Simulation summary

With Boltzmann equation in r2SCAN, we obtain for Nd6C3F2 (C2/m) a share of the lattice thermal conductivity that is tunnelling between modes at 300 K by the Boltzmann equation in r2SCAN of 8.13 % and a mean width of the phonons, as a share of their frequency, at 300 K by the Boltzmann equation in r2SCAN of 3.52 %.
Calculations on In₄AsP₃ (Amm2, orthorhombic) with Boltzmann equation in r2SCAN+rVV10 yield a share of the lattice thermal conductivity that is tunnelling between modes at 300 K by the Boltzmann equation in r2SCAN of 0.22 %, a ratio of the best direction's lattice thermal conductivity to the worst's at 300 K by the Boltzmann equation in r2SCAN of 1.12, a lattice thermal conductivity in its worst direction at 300 K by the Boltzmann equation in r2SCAN of 32.59 W/(m K), a mean width of the phonons, as a share of their frequency, at 300 K by the Boltzmann equation in r2SCAN of 0.59 % and a mean lattice thermal conductivity in r2SCAN with dispersion forces at 300 K of 33.9 W/(m K).
Calculations on KMgBO₃ (P2₁3, cubic) with Boltzmann equation in r2SCAN yield a share of the lattice thermal conductivity that is tunnelling between modes at 300 K by the Boltzmann equation in r2SCAN of 15.78 %, a ratio of the best direction's lattice thermal conductivity to the worst's at 300 K by the Boltzmann equation in r2SCAN of 1.00, a lattice thermal conductivity in its worst direction at 300 K by the Boltzmann equation in r2SCAN of 2.43 W/(m K), a mean width of the phonons, as a share of their frequency, at 300 K by the Boltzmann equation in r2SCAN of 3.10 % and a mean lattice thermal conductivity at 300 K by the Boltzmann equation in r2SCAN of 2.43 W/(m K).
With Boltzmann equation in r2SCAN, we obtain for YTiO₃F (C2/m, monoclinic) a share of the lattice thermal conductivity that is tunnelling between modes at 300 K by the Boltzmann equation in r2SCAN of 11.00 %, a ratio of the best direction's lattice thermal conductivity to the worst's at 300 K by the Boltzmann equation in r2SCAN of 2.49, a lattice thermal conductivity in its worst direction at 300 K by the Boltzmann equation in r2SCAN of 2.45 W/(m K), a mean width of the phonons, as a share of their frequency, at 300 K by the Boltzmann equation in r2SCAN of 3.20 % and a mean lattice thermal conductivity in r2SCAN at 300 K of 4.21 W/(m K).
Calculations on Cu₂CdGeTe₂Se₂ (C2, monoclinic) with Boltzmann equation in r2SCAN yield a share of the lattice thermal conductivity that is tunnelling between modes at 300 K by the Boltzmann equation in r2SCAN of 2.11 %, a ratio of the lattice thermal conductivity in r2SCAN at 300 K in the best direction to that in the worst of 1.2, a lattice thermal conductivity in r2SCAN at 300 K in the worst direction of 3.52 W/(m K), a mean width of the phonons, as a share of their frequency, in r2SCAN at 300 K of 2.5 % and a mean lattice thermal conductivity at 300 K by the Boltzmann equation in r2SCAN of 3.87 W/(m K).
Calculations on Cu₂ZnSnTe₂S₂ (C2, monoclinic) with Boltzmann equation in r2SCAN+rVV10 yield a share of the lattice thermal conductivity that is tunnelling between modes at 300 K by the Boltzmann equation in r2SCAN of 1.07 %, a ratio of the best direction's lattice thermal conductivity to the worst's at 300 K by the Boltzmann equation in r2SCAN of 1.11, a lattice thermal conductivity in its worst direction at 300 K by the Boltzmann equation in r2SCAN of 6.59 W/(m K), a mean width of the phonons, as a share of their frequency, at 300 K by the Boltzmann equation in r2SCAN of 1.66 % and a mean lattice thermal conductivity in r2SCAN with dispersion forces at 300 K of 7.07 W/(m K).
Calculations on Y₂CS (R3̄m, rhombohedral) with Boltzmann equation in r2SCAN+rVV10 yield a share of the lattice thermal conductivity that is tunnelling between modes at 300 K by the Boltzmann equation in r2SCAN of 0.81 % and a mean width of the phonons, as a share of their frequency, at 300 K by the Boltzmann equation in r2SCAN of 1.32 %.
With Boltzmann equation in r2SCAN, we obtain for BaGaIO₆ (P312, trigonal) a share of the lattice thermal conductivity that is tunnelling between modes at 300 K by the Boltzmann equation in r2SCAN of 2.52 %, a ratio of the best direction's lattice thermal conductivity to the worst's at 300 K by the Boltzmann equation in r2SCAN of 1.60, a lattice thermal conductivity in its worst direction at 300 K by the Boltzmann equation in r2SCAN of 4.41 W/(m K), a mean width of the phonons, as a share of their frequency, at 300 K by the Boltzmann equation in r2SCAN of 1.62 % and a mean lattice thermal conductivity in r2SCAN at 300 K of 6.17 W/(m K).